DFT results

DFT (LDA) gives a (100)-oriented surface of Co1 Pt3 Si8 [Pm-3m, No. 221] (treated as non-magnetic) a workfunction of 5.11 eV.